| formula | symmetry | functional | absorption of a small sphere in water (400 to 700 nm) [μm²/μm³] | absorption of a small sphere in water (700 to 1350 nm) [μm²/μm³] |
|---|---|---|---|---|
| Au5Pt | No. 12 | DFT-r2SCAN | 23 | 4.2 |
| Sc5RuGa4 | P4/mmm | DFT-r2SCAN | 12 | 3.2 |
| In2MgNiRh4 | No. 123 | DFT-r2SCAN | 17 | 4.4 |
| IrPtVZn | No. 99 | DFT-r2SCAN | 11 | 3.3 |
| CaCu3Ga5 | Cmcm | DFT-r2SCAN | 11 | 3.6 |
| TiNiH3 | Cmcm | DFT-r2SCAN | 18 | 6.3 |
| BaAuGa3 | Cmcm | DFT-r2SCAN | 17 | 5.4 |
| HfPd8Sn2 | C2/m | DFT-r2SCAN | 15 | 6.0 |
| LaMgCuGa | F-43m | DFT-r2SCAN | 16 | 4.5 |
| AlGa2Ta | No. 139 | DFT-r2SCAN | 5.7 | 1.9 |
| AuSr2 | No. 36 | DFT-r2SCAN | 58 | 5.9 |
| AlBa2Ga2 | No. 12 | DFT-r2SCAN | 14 | 4.9 |
| Cu3AsS | P21/m | DFT-r2SCAN | 34 | 7.5 |
| Ca2FeNPd | No. 123 | DFT-r2SCAN | 22 | 4.4 |
| Ca5Cu4Mg | No. 12 | DFT-r2SCAN | 51 | 4.3 |
| BiInPd | No. 63 | r²SCAN+rVV10 | 17 | 4.2 |